A Hf atom (in C7H12HfNO; bonded to O, N and 5 C, and to 2 O of the surface) of the adsorbed product of the step O-Hf(C5H5)(NMe2)2* + H2O → O-Hf(C5H5)(NMe2)(OH)* + HNMe2 (earlier: HfCp(NMe2)3 binds at O-H and loses NMe2 as HNMe2) on hydroxylated monoclinic HfO$_2$ (-111) facet with 2.3 terminal OH and 2.3 μ-OH groups per nm² (adsorption density 0.76 nm⁻²) was studied in r2SCAN ΔSCF on r2SCAN+rVV10 geometries (remark: not checked against measurements; the product may have lower forms; less sure for a transition metal in a compound), where its hafnium 4f7/2 binding energy minus that of hafnium bonded to 3 nitrogen and 5 carbon atoms in gaseous HfCp(NMe2)3 equals 0.77 eV, its initial-state part of the Hf 4f7/2 shift (relative to Hf bonded to 3 N and 5 C in gaseous HfCp(NMe2)3) equals 1.56 eV and its final-state (screening) part of the Hf 4f7/2 shift (relative to Hf bonded to 3 N and 5 C in gaseous HfCp(NMe2)3) equals -0.79 eV.